{"formula": "CoAlCl6", "sg": "C2", "case": "sheet, 3 layers", "xc": "HISS", "ionization potential [eV]": 9.13}
{"formula": "Bi2Sb2Se3Te3", "case": "neutral Sb-on-Te antisite (SbTe) (3-fold site) in a sheet, periodic cell with 20 atoms", "xc": "r2SCAN", "remark": "doubtful", "ionization potential [eV]": 5.28}
{"formula": "Cs2Pd3S4", "sg": "Fmmm", "case": "(110) surface, 5.4 Å film", "xc": "PBEsol", "ionization potential [eV]": 3.38}
{"formula": "tetragonal Fr2I4Sn(100)", "sg": "I4/mmm", "case": "9.2 Å slab", "xc": "HISS", "ionization potential [eV]": 5.27}
{"formula": "Sr2SnS3", "sg": "C2/c", "case": "(001) surface, 7.9 Å film", "xc": "HSEsol", "ionization potential [eV]": 4.05}
{"formula": "scheelite-type ScVO4", "sg": "I41/a", "case": "(001) surface, 7.9 Å film", "xc": "LDA", "ionization potential [eV]": 8.13}
{"formula": "tetragonal NbO4V(001)", "sg": "I41/a", "case": "5.1 Å slab", "xc": "HISS", "ionization potential [eV]": 7.10}
{"formula": "monoclinic GaI5Na4(100)", "sg": "C2/m", "case": "6.6 Å slab", "xc": "LDA", "ionization potential [eV]": 4.96}
{"formula": "tetragonal AuInTe2(001)", "sg": "I-42m", "case": "13.8 Å slab", "xc": "r2SCAN", "ionization potential [eV]": 5.79}
{"formula": "tetragonal ClHgTl(100)", "sg": "P4/nmm", "case": "4.4 Å slab", "xc": "HSE06", "ionization potential [eV]": 6.06}
{"formula": "monoclinic Bi3PS3(010)", "sg": "P21/m", "case": "10.2 Å slab", "xc": "r2SCAN", "ionization potential [eV]": 4.83}
{"formula": "PbSeTeZn", "case": "Pb-site Tl (TlPb) in a sheet, 1 in every 9 substituted", "xc": "HISS", "remark": "doubtful", "ionization potential [eV]": 6.26}
{"formula": "rhombohedral Cd3Hg2SeTe4(11-20)", "sg": "R3m", "case": "4.5 Å slab", "xc": "r2SCAN", "ionization potential [eV]": 5.50}
{"formula": "monoclinic AuLaO3(100)", "sg": "P21/m", "case": "3.8 Å slab", "xc": "HSEsol", "ionization potential [eV]": 5.12}
{"formula": "trigonal Li2N2Ti(11-20)", "sg": "P-3m1", "case": "4.6 Å slab", "xc": "HSE06", "ionization potential [eV]": 4.30}
{"formula": "monoclinic yttrium disulfide (YS2)", "sg": "P21/c", "case": "(001)-oriented surface, 3.9 Å slab", "xc": "PBEsol", "ionization potential [eV]": 6.26}
{"formula": "triclinic Al2AsIn2Sb3(010)", "sg": "P1", "case": "4.4 Å slab", "xc": "PBEsol", "ionization potential [eV]": 5.05}
{"formula": "monoclinic N2O6Pd", "sg": "P21/c", "case": "2D slab, 1-layer", "xc": "rVV10", "ionization potential [eV]": 7.17}
{"formula": "layered antiperovskite I2Na4O(100)", "case": "11.6 Å slab", "xc": "HSE06", "ionization potential [eV]": 5.28}
{"formula": "monoclinic AuSe3SrY(010)", "sg": "P21/m", "case": "10.2 Å slab", "xc": "HSE12", "ionization potential [eV]": 6.04}
{"formula": "tetragonal CaH4KRb(100)", "sg": "I4mm", "case": "8.8 Å slab", "xc": "HSE12s", "ionization potential [eV]": 4.73}
{"formula": "tetragonal AsCuIn2S2(100)", "sg": "I-4m2", "case": "8.1 Å slab", "xc": "HSE06", "ionization potential [eV]": 5.19}
{"formula": "GeSi5", "sg": "P2/c", "case": "(001) surface, 16.4 Å film, hydrogen-capped", "xc": "HSE06", "remark": "doubtful: the cell's symmetry or starting geometry may have kept it from a lower structure", "ionization potential [eV]": 5.14}
{"formula": "baddeleyite-type titanium dioxide(010)", "case": "4.9 Å slab", "xc": "SCAN", "ionization potential [eV]": 7.00, "experimental value": "TiO2 (anatase, I41/amd): ionisation energy 7.3 eV (valence band maximum relative to vacuum)"}